According to DFT (r2SCAN), cleavage along a (100) plane doped with Be at Mo sites in Mo [Im-3m] (beryllium sheet concentration 2.52/nm², equivalent to 1 in every 4 primitive planar cells, neutral supercell, split at an interlayer distance of 1.58 Å) (remark: not checked against measurements; r2SCAN probably overstates the clean faces' magnetism) has a change in rigid work of separation per Be atom relative to the pure crystal of -1.62 eV, a σ<sub>max</sub> of the rigid traction–separation curve of 40.7 GPa and a relative change in peak traction with respect to the pure crystal of -5.1 %.